* CuPt-ordered AlAs2Ga: r²SCAN, with the LDA for the positron bulk positron lifetime 236 ps